Compound & Space group & System & measured & Functional & Remark & Result \\
\hline
Tl4IrO4 & C2/m & - & - & r2SCAN meta-GGA & doubtful: two programs disagree under PBEsol & average DOS within approximately ±0.2 eV of the Fermi level 0.138 states/eV per atom \\
rocksaline MgMoN2 & - & +2% uniaxial deformation along [0001] & - & r2SCAN meta-GGA & - & mean transverse normal strain -0.222 % \\
Nb6AlGa & Pm-3 & - & - & BLYP & - & average DOS within approximately ±0.2 eV of the Fermi level 1.402 states/eV per atom \\
hexagonal TiB2 & - & - & formation enthalpy -70 kcal/mol (298 K) & DFT-LDA & - & formation energy -1.14 eV atom⁻¹ \\
GaTiO & P4/nmm & - & - & r2SCAN meta-GGA & - & volume per atom 14.0 Å³ per atom \\
SnTeSe4 & C2/m & - & - & r²SCAN+D3(BJ) & - & effective mass of electrons 0.31 m₀ \\
La4Lu2O9 & P-3m1 & - & - & HSE06+BSE & - & refractive index at 589 nm including excitonic effects 2.172 \\
rock-salt InN & Fm-3m & uniaxial [111] strain of +1%, laterally clamped & - & GFN1-xTB (tight binding) & - & E_strained − E_unstrained 0.994 meV/atom; σ_uniaxial (tensile > 0) 1.860 GPa \\